Simulation summary

According to r²SCAN, Ge on Si's site in amorphous Si3N4 (mean over sites) (remark: the same calculation in HSE06 failed its lab check in oxides; a learned potential made the glass) has a transition level above valence band (+1/0) of -0.17 eV, a transition level above valence band (0/-1) of 2.40 eV, a transition level above valence band (-1/-2) of 2.20 eV and a transition level above valence band (0/-2) of 2.30 eV. According to r²SCAN, amorphous indium gallium tungsten oxide (Ga/(In+Ga+W) = 0.37, W/(In+Ga+W) = 0.08) (remark: a learned potential made the glass) has a static dielectric constant of 14.631. According to r2SCAN+rVV10, amorphous tantalum zirconium lanthanum oxide (Zr/(Ta+Zr+La) = 0.3, La/(Ta+Zr+La) = 0.2) (remark: a learned potential made the glass) has a Cahill-Pohl minimum thermal conductivity at 300 K of 0.83 W/(m K), a Cahill-Pohl minimum thermal conductivity at high temperature of 0.91 W/(m K), a longitudinal speed of sound of 4.51 km/s and a transverse speed of sound of 2.38 km/s. At the HSE level, amorphous Ge35Sb7Te31.9S26.1 (remark: a learned potential made the glass) shows a calculated gap without tail states of 1.577 eV.